DFT results

Formula & Space group & System & Method & Remark & Result \\
\hline
3C-silicon carbide & - & B–H complex (B_{C}–H_{i}), 3C polytype, charge +1, spin 1/2, about C2v symmetry, nucleus: Si with 4 C at 1.88 to 1.90 Å, 4.78 Å from the atom with the most spin, mean of 2 alike & DD-PBE0 on HSE06 geometries & probably depends on the cell's size & net spin within the atom's Voronoi cell 0.009 electrons \\
hafnia & #29 & Si–Si complex (Si_{Hf}–Si_{Hf}), charge +1, spin 1/2, about C1 symmetry, nucleus: Si with 5 O at 1.69 to 1.81 Å, part of the defect, 1.81 Å from the atom with the most spin & HSE06 & a lower, rearranged state exists; the electron may be partly the host's own & net spin within the atom's Voronoi cell -0.014 electrons; spin-up minus spin-down s occupation in the atom's PAW sphere -0.004 electrons; local p-channel spin population (PAW-sphere projection) -0.007 electrons; d contribution to the site's PAW-sphere spin magnetisation -0.003 electrons \\